Within r2SCAN, interstitial B at the coincidence interface of B20 CoSi(001) with Ru(0001) (one solute atom per 0.96 nm², matched at 5:15 surface cells, rotated by 11.6°, Ru strained by 2.5% and -1.4%) (remark: not checked against measurements; an idealized interface, with no sites tried inside the Ru; r2SCAN probably overstates its magnetism; the host has moments that may be an artifact; the interface was relaxed in a higher electronic state; the conductor would break within itself first) is found to have a free-surface segregation energy from an interstitial site in bulk CoSi (negative if bound), solute on the CoSi fracture surface of -2.02 eV.